Calculated properties

Ti<sub>2</sub>CSn MAX phase (P6<sub>3</sub>/mmc, no. 194), under +1.6% of biaxial strain in the (0001) plane (on the ordered crystal's own axes)
functional: PBE
N(E) within ~0.4 eV of E<sub>F</sub>: 0.479 states/eV per atom

Sn2Si3C2Ge3 (Cm), Al substituting for Sn (4-fold site), 1 in 6
functional: LDA
N(E) within ~0.4 eV of E<sub>F</sub>: 0.178 states/eV per atom